HSE06 gives IrBiSb (P21/c) a calculated minimum vertical band gap of 0.604 eV. r2SCAN predicts that the In2CaBa2Sb4(010) surface (C2/m, monoclinic) (5.1 Å thin film) has a calculated minimum vertical band gap of 0.191 eV.